Simulation summary

La3Rh2 in R-3 | DFT-LDA (remark: doubtful: it includes the strain energy of another functional's geometry) | ΔEf: -0.58 eV per atom
La2PbHfO6 in P4/mmm, tetragonal | DFT (PBEsol) | ΔEf: -2.46 eV per atom
LuAgSSe in I4_1md, tetragonal | r2SCAN+D3(BJ) (remark: doubtful: it includes the strain energy of another functional's geometry) | ΔEf: -1.44 eV per atom
Sr2ZrTiO6 in Fm-3m, cubic | r2SCAN meta-GGA | ΔEf: -3.50 eV per atom